First-principles data

Task: estimate the ωB97M-V//ωB97X-D3(BJ) result for the gas-phase dissociative ionization e⁻ + BMe2(acac) → BMe2⁺ + acac + 2 e⁻ (acac: acetylacetonato) (remark: not checked against measurements).
Answer: thermodynamic threshold (T = 0 K) 11.53 eV

Task: estimate the B2GP-PLYP-D3(BJ)//ωB97X-D3(BJ) result for the gas-phase dissociative ionization e⁻ + GeH(NMe2)2 → GeH(NMe2) + NMe2⁺ (rearranged) + 2 e⁻ (remark: not checked against measurements).
Answer: thermodynamic threshold (T = 0 K) 7.03 eV

Q: What does ωB97M-V//ωB97X-D3(BJ) give for the gas-phase dissociative electron attachment e⁻ + CrO2H(NMe2) → CrO2H + NMe2⁻ (remark: not checked against measurements; unsure, as CCSD(T) disagrees; the double hybrid and the other functionals disagree)?
A: The thermodynamic threshold (T = 0 K) is 2.61 eV.

Task: estimate the r²SCAN-D4//ωB97X-D3(BJ) result for the gas-phase dissociative ionization e⁻ + As(NH2)(NHtBu)2 → As(NHtBu)2 + NH2⁺ + 2 e⁻ (remark: not checked against measurements).
Answer: thermodynamic threshold (T = 0 K) 13.81 eV

Task: estimate the r²SCAN-D4//ωB97X-D3(BJ) result for the gas-phase dissociative ionization e⁻ + SiCl3(iPr-amd) → SiCl2(iPr-amd) + Cl⁺ + 2 e⁻ (iPr-amd: N,N'-diisopropylacetamidinato) (remark: not checked against measurements).
Answer: thermodynamic threshold (T = 0 K) 17.38 eV

Q: What does B2GP-PLYP-D3(BJ)//ωB97X-D3(BJ) give for the gas-phase dissociative electron attachment e⁻ + AsH(OiPr)2 → AsH(OiPr) + OiPr⁻ (remark: not checked against measurements)?
A: The thermodynamic threshold (T = 0 K) is 1.43 eV.

Task: estimate the CCSD(T)//ωB97X-D3(BJ) result for the gas-phase dissociative ionization e⁻ + Sc(SiMe3)Cl2 → Sc(SiMe3)Cl + Cl⁺ + 2 e⁻ (remark: not checked against measurements).
Answer: thermodynamic threshold (T = 0 K) 18.26 eV

Q: What does r²SCAN-D4//ωB97X-D3(BJ) give for the gas-phase dissociative electron attachment e⁻ + BMe2(acac) → BMe(acac)⁻ + CH3 (acac: acetylacetonato) (remark: not checked against measurements)?
A: The thermodynamic threshold (T = 0 K) is 2.21 eV.

Q: What does ωB97M-V//ωB97X-D3(BJ) give for loss of the neutral acac ligand on electron-impact ionization of Pd(NH2)(acac) vapor, giving Pd(NH2)⁺ and 2 e⁻ (acac: acetylacetonato) (remark: not checked against measurements)?
A: The thermodynamic threshold (T = 0 K) is 10.51 eV.

Q: What does r²SCAN-D4//ωB97X-D3(BJ) give for the gas-phase dissociative ionization e⁻ + MnCp(CO)2(N2) → MnCp(CO)(N2)⁺ + CO + 2 e⁻ (remark: a ground state's spin is unsure)?
A: The thermodynamic threshold (T = 0 K) is 9.30 eV.

Task: estimate the CCSD(T)//ωB97X-D3(BJ) result for the gas-phase dissociative electron attachment e⁻ + SnH3(NHtBu) → SnH3 + NHtBu⁻ (remark: not checked against measurements).
Answer: thermodynamic threshold (T = 0 K) 2.15 eV

Q: What does PBE0-D3(BJ)//ωB97X-D3(BJ) give for e⁻ + AsH2(hmds) → AsH2 + hmds⁻ (gas-phase DEA) (hmds: bis(trimethylsilyl)amido) (remark: not checked against measurements)?
A: The thermodynamic threshold (T = 0 K) is 0.40 eV.

Q: What does CCSD(T)//ωB97X-D3(BJ) give for the gas-phase dissociative ionization e⁻ + TePhCl → TePh + Cl⁺ + 2 e⁻ (remark: not checked against measurements)?
A: The thermodynamic threshold (T = 0 K) is 15.46 eV.

Task: estimate the B2GP-PLYP-D3(BJ)//ωB97X-D3(BJ) result for the gas-phase dissociative ionization e⁻ + TaCl(NMe2) → TaCl + NMe2⁺ (rearranged) + 2 e⁻ (remark: not checked against measurements; a ground state's spin is unsure; spin-contaminated).
Answer: thermodynamic threshold (T = 0 K) 10.13 eV

Task: estimate the PBE0-D3(BJ)//ωB97X-D3(BJ) result for the gas-phase dissociative ionization e⁻ + GaMe3(py) → GaMe2(py) + CH3⁺ + 2 e⁻ (py: pyridine) (remark: not checked against measurements).
Answer: thermodynamic threshold (T = 0 K) 12.87 eV

Q: What does CCSD(T)//ωB97X-D3(BJ) give for the gas-phase dissociative electron attachment e⁻ + GaMe2(NEtMe) → GaMe2⁻ + NEtMe (remark: not checked against measurements)?
A: The thermodynamic threshold (T = 0 K) is 2.51 eV.

Task: estimate the CCSD(T)//ωB97X-D3(BJ) result for the gas-phase dissociative ionization e⁻ + Sn(NHMe)(NEtMe) → Sn(NEtMe) + NHMe⁺ (rearranged) + 2 e⁻ (remark: not checked against measurements).
Answer: thermodynamic threshold (T = 0 K) 8.90 eV

Q: What does B2GP-PLYP-D3(BJ)//ωB97X-D3(BJ) give for dissociative electron attachment to gas-phase ZrCl3(NiPr2) forming NiPr2⁻ and ZrCl3 (remark: not checked against measurements)?
A: The thermodynamic threshold (T = 0 K) is 3.43 eV.

Q: What does B2GP-PLYP-D3(BJ)//ωB97X-D3(BJ) give for the gas-phase dissociative ionization e⁻ + AsMe2(NiPr2) → AsMe2 + NiPr2⁺ (rearranged) + 2 e⁻ (remark: not checked against measurements)?
A: The thermodynamic threshold (T = 0 K) is 6.96 eV.

Task: estimate the CCSD(T)//ωB97X-D3(BJ) result for dissociative electron capture by gaseous TaCl3Br2 to give TaCl3Br + Br⁻ (remark: not checked against measurements).
Answer: thermodynamic threshold (T = 0 K) -0.37 eV

Task: estimate the CCSD(T)//ωB97X-D3(BJ) result for the gas-phase dissociative electron attachment e⁻ + Ge(OEt)2 → Ge(OEt) + OEt⁻ (remark: not checked against measurements).
Answer: thermodynamic threshold (T = 0 K) 2.39 eV

Q: What does r²SCAN-D4//ωB97X-D3(BJ) give for the gas-phase ion-pair formation e⁻ + MgCp(vinyl) → Mg(vinyl)⁺ + Cp⁻ + e⁻ (remark: not checked against measurements)?
A: The thermodynamic threshold (T = 0 K) is 8.58 eV.

Q: What does PBE0-D3(BJ)//ωB97X-D3(BJ) give for the gas-phase ion-pair formation e⁻ + Co(CO)(NO)(thf) → Co(CO)(thf)⁺ + NO⁻ + e⁻ (thf: tetrahydrofuran) (remark: not checked against measurements)?
A: The thermodynamic threshold (T = 0 K) is 7.27 eV.

Task: estimate the PBE0-D3(BJ)//ωB97X-D3(BJ) result for the gas-phase ion-pair formation e⁻ + TeMe(OtBu) → TeMe⁻ + OtBu⁺ (rearranged) + e⁻ (remark: not checked against measurements).
Answer: thermodynamic threshold (T = 0 K) 6.39 eV

Q: What does CCSD(T)//ωB97X-D3(BJ) give for the gas-phase ion-pair formation e⁻ + Ti(NH2)3(NMe2) → Ti(NH2)2(NMe2)⁺ + NH2⁻ + e⁻ (remark: not checked against measurements)?
A: The thermodynamic threshold (T = 0 K) is 9.15 eV.

Task: estimate the B2GP-PLYP-D3(BJ)//ωB97X-D3(BJ) result for the gas-phase dissociative electron attachment e⁻ + BMe2(CH2Ph) → BMe(CH2Ph) + CH3⁻ (remark: not checked against measurements).
Answer: thermodynamic threshold (T = 0 K) 4.40 eV

Q: What does CCSD(T)//ωB97X-D3(BJ) give for the gas-phase dissociative ionization e⁻ + ZrCl3(NMe2) → ZrCl2(NMe2)⁺ + Cl + 2 e⁻ (remark: not checked against measurements)?
A: The thermodynamic threshold (T = 0 K) is 11.82 eV.

Q: What does r²SCAN-D4//ωB97X-D3(BJ) give for the gas-phase dissociative ionization e⁻ + AlH2(SMe) → AlH2 + SMe⁺ (rearranged) + 2 e⁻ (remark: not checked against measurements)?
A: The thermodynamic threshold (T = 0 K) is 11.72 eV.

Q: What does CCSD(T)//ωB97X-D3(BJ) give for the gas-phase dissociative electron attachment e⁻ + Pt(CO)3(NH3) → Pt(CO)2(NH3)⁻ (as loosely held pieces) + CO (remark: not checked against measurements)?
A: The thermodynamic threshold (T = 0 K) is -0.09 eV.